Computed values

We ran r2SCAN+U on the (011̄5) surface plane of SrNi₄O₈ [No. 166] (terminated by 2 O, with 2 Ni beneath, from the bulk band edges) and found that its ionisation energy is 6.61 eV.
When the (010) surface of BaY4Si5O17 [P21/m] (ending in half a plane of O over O and Y, from the bulk band edges) is calculated with DFT-HSE06, the ionisation energy is 7.97 eV.
When the (112̄) surface plane of BaGe(AsO₄)₂ [No. 12] (O-terminated, with O, O, O and BaGeAs₂ beneath, from the bulk band edges) is calculated with DFT-HSE06, the ionisation energy is 9.04 eV.
When the (022̄1) surface plane of Te [No. 148] (Te-terminated, with Te beneath, from the bulk band edges) is calculated with r2SCAN+rVV10, the ionisation energy is 5.03 eV. When Te (P3121) is measured, the ionisation energy is 4.9 eV (photoemission threshold).
When the (101̄) surface plane of ZnC₄N₂S₄O₈F₁₂ [No. 14] (terminated by F (out of OF), with F (out of NF), C, F, O, SF, O, N (out of NF), CF, O (out of OF), F, O, S, Zn, S, O, F, OF, CF, NF, C, O, F, SF, O, O, SF, F, O, C, NF, CF, OF and F beneath, from the bulk band edges) is calculated with r2SCAN+rVV10, the ionisation energy is 8.21 eV.
We ran DFT-HSE06 on the (110) surface plane of cubic ScF₃ (terminated by a half-occupied layer of F, with ScF beneath, from the bulk band edges) and found that its ionisation energy is 13.05 eV.
When the (110) surface plane of Mn₃In₂Sb₃O₁₄ [No. 12] (terminated by a half-occupied layer of O, with 2 O beneath, from the bulk band edges) is calculated with r2SCAN+U, the ionisation energy is 6.18 eV.
When the (001) surface plane of BaHfTe₃ [No. 62] (Te-terminated, with Ba beneath, from the bulk band edges) is calculated with DFT-HSE06, the ionisation energy is 4.26 eV.
When the (113) surface plane of Cu₂CdSiTe₂Se₂ [No. 42] (Cu-terminated, with Se beneath, from the bulk band edges) is calculated with r2SCAN+rVV10, the ionisation energy is 5.02 eV.
When the (001) surface of CsYP2O7 [P21/c] (ending in O over O and Cs, from the bulk band edges) is calculated with DFT-r2SCAN, the ionisation energy is 7.33 eV.
We ran DFT-HSE06 on the (301̄) surface plane of Cd₂OS [No. 8] (terminated by CdOS (out of CdO₂S₂), with Cd beneath, from the bulk band edges) and found that its ionisation energy is 6.62 eV.
We ran DFT-HSE06 on the (101̄2) surface plane of Cu₃PO₄ [No. 164] (terminated by 2 Cu (out of Cu₂O₂), with O, 2 O (out of Cu₂O₂) and Cu beneath, from the bulk band edges) and found that its ionisation energy is 5.64 eV.
When the (110) surface plane of Ba₃P₄ [No. 43] (P-terminated, with Ba beneath, from the bulk band edges) is calculated with DFT-HSE06, the ionisation energy is 3.42 eV.
We ran DFT-HSE06 on the (111̄) surface plane of MnOF₂ [No. 14] (F-terminated, with F and MnF beneath, from the bulk band edges) and found that its ionisation energy is 6.90 eV.
When the (13-1) surface of Mg2Mn(PO4)2 [P21/c] (ending in O over O, O and O, from the bulk band edges) is calculated with r2SCAN+U, the ionisation energy is 6.45 eV.
We ran DFT-r2SCAN on the (010) surface plane of La₂Zn₂O₅ [No. 62] (terminated by a half-occupied layer of O, with Zn beneath, from the bulk band edges) and found that its ionisation energy is 4.45 eV.
When the (101̄7) surface plane of SrCaO₂ [No. 166] (terminated by a half-occupied layer of Sr, with O beneath, from the bulk band edges) is calculated with DFT-r2SCAN, the ionisation energy is 3.46 eV.
When the (001) surface plane of BaSr₂ZnO₄ [No. 63] (terminated by a half-occupied layer of BaZnO, with O beneath, from the bulk band edges) is calculated with DFT-r2SCAN, the ionisation energy is 4.35 eV.
We ran DFT-HSE06 on the (041) surface plane of Cs₂LiVO₄ [No. 36] (Cs-terminated, with CsO, O and V beneath, from the bulk band edges) and found that its ionisation energy is 4.97 eV.
We ran r2SCAN+rVV10 on the (101̄0) surface plane of SrCa₈Sb₆ [No. 148] (SrCa₈Sb₆-terminated, with SrCa₈Sb₆ beneath, from the bulk band edges) and found that its ionisation energy is 3.93 eV.
We ran DFT-r2SCAN on the (100) surface plane of B1 ZnO (ZnO-terminated, with ZnO beneath, from the bulk band edges) and found that its ionisation energy is 5.31 eV. As measured, ZnO (P63mc) has an ionisation energy of 7.7 eV (hole-blocking layer, quoted as HOMO level).
We ran DFT-r2SCAN on the (001) surface plane of Y₃BiO₇ [No. 2] (terminated by a half-occupied layer of Bi, with O beneath, from the bulk band edges) and found that its ionisation energy is 5.70 eV.
When the (001) surface of β-TeO2 [Pbca] (ending in half a plane of Te over half a plane of O, half a plane of O, half a plane of Te and Te, from the bulk band edges) is calculated with r2SCAN+rVV10, the ionisation energy is 5.36 eV.
We ran DFT-r2SCAN on the (011) surface plane of CuRhSnS₄ [No. 74] (Sn-terminated, with Cu beneath, from the bulk band edges) and found that its ionisation energy is 4.41 eV.
When the (11-20) surface of LiNbO3-type MgTiO3 [R3c] (ending in O over O and O, from the bulk band edges) is calculated with DFT-HSE06, the ionisation energy is 8.11 eV.
When the (100) surface of Ba(OH)Br [Pnma] (ending in Br over O, from the bulk band edges) is calculated with DFT-HSE06, the ionisation energy is 7.75 eV.
We ran DFT-HSE06 on the (101̄1) surface plane of BaAg₆F₁₂ [No. 166] (terminated by Ag (out of AgF₂), with 2 F (out of AgF₂) and 2 F beneath, from the bulk band edges) and found that its ionisation energy is 7.49 eV.
When the (010) surface plane of SrCaZnSbAs [No. 36] (Sr-terminated, with As beneath, from the bulk band edges) is calculated with DFT-HSE06, the ionisation energy is 2.45 eV.
We ran DFT-r2SCAN on the (001) surface plane of α-Zn₃(PO₄)₂ (ZnO-terminated, with O beneath, from the bulk band edges) and found that its ionisation energy is 8.43 eV.
When the (001) surface plane of LiBS₂O₈ [No. 7] (terminated by a half-occupied layer of O, with a half-occupied layer of O and S beneath, from the bulk band edges) is calculated with DFT-HSE06, the ionisation energy is 10.82 eV.
When the (110) surface plane of Rb₂SnTe₅ [No. 140] (terminated by a half-occupied layer of Rb, with Te beneath, from the bulk band edges) is calculated with r2SCAN+rVV10, the ionisation energy is 3.28 eV.
When the (011) surface plane of CaSiO₃-walstromite (O-terminated, with CaO₂ beneath, from the bulk band edges) is calculated with DFT-HSE06, the ionisation energy is 7.97 eV.